{"formula": "HfO2", "sg": "Pca21", "case": "vacancy of Hf next to a vacancy of O", "xc": "PBE0", "remark": "v_Hf–v_O(-4) may not be converged; v_Hf(-4) may not be converged; v_Hf can rearrange into a lower defect", "binding energy (positive if they attract) (v_Hf(-4) + v_O(0) → v_Hf–v_O(-4)) [eV]": 0.21}